Simulation summary

Within HSE06 on r2SCAN+rVV10 geometries, Ti-doped antipolar orthorhombic Pbca Hf0.5Zr0.5O2 with 12.5% of the cation sites occupied by Ti (in-plane lattice fixed to the polar phase's (001) plane at -2% biaxial strain, most stable orientation of this phase, one Hf14Zr14Ti4O64 special quasirandom structure) (remark: not checked against measurements) is found to have a highest occupied electronic level measured from that of the polar Pca2_1 film, with energies lined up at the anions of -0.12 eV and a CBM position referenced to the CBM of the polar Pca21 film, using anion alignment of -0.20 eV.
Within HSE06 on r2SCAN+rVV10 geometries, tetragonal ZrO2:Ce (P42/nmc, Ce at 6.25% of cations) (in-plane lattice fixed to the polar phase's (001) plane at +2% biaxial strain, most stable orientation of this phase, one Zr30Ce2O64 special quasirandom structure) (remark: not checked against measurements; the tetragonal cell is distorted, and is tetragonal only on average) is found to have a highest occupied electronic level measured from that of the polar Pca2_1 film, with energies lined up at the anions of -0.10 eV and a CBM position referenced to the CBM of the polar Pca21 film, using anion alignment of 0.22 eV.
Within HSE06 on r2SCAN+rVV10 geometries, Ce-doped antipolar orthorhombic Pbca ZrO2 with 12.5% of the cation sites occupied by Ce (in-plane lattice fixed to the polar phase's (001) plane at -2% biaxial strain, most stable orientation of this phase, one Zr28Ce4O64 special quasirandom structure) (remark: not checked against measurements) is found to have a highest occupied electronic level measured from that of the polar Pca2_1 film, with energies lined up at the anions of -0.16 eV and a CBM position referenced to the CBM of the polar Pca21 film, using anion alignment of -0.15 eV.
tetragonal (P42/nmc) Hf0.5Zr0.5O2:Sr with Sr at a cation-site fraction of 6.25% and compensating V_O at an O-site fraction of 3.12% (in-plane lattice fixed to the polar phase's (111) plane at -2% biaxial strain, most stable orientation of this phase, one Hf15Zr15Sr2O62 special quasirandom structure) was studied in HSE06 on r2SCAN+rVV10 geometries (remark: not checked against measurements; the tetragonal cell is distorted, and is tetragonal only on average), where its highest occupied electronic level measured from that of the polar Pca2_1 film, with energies lined up at the anions equals 0.07 eV and its CBM position referenced to the CBM of the polar Pca21 film, using anion alignment equals 0.21 eV.